Calculated properties

Crystal, Theory, Remark, "Shortest interfacial I–Si bond, adsorbate I to surface Si [Å]", d_max(Si-H) within the adsorbate [Å], Internal Si-I bond length of the adsorbate [Å]
"SiH3I on the silicon-terminated IrSi(011) surface, Miller index referred to axes b < a < c", rev-vdW-DF2, "some starts fell apart, so it may be short-lived", 3.02, 1.53, 2.50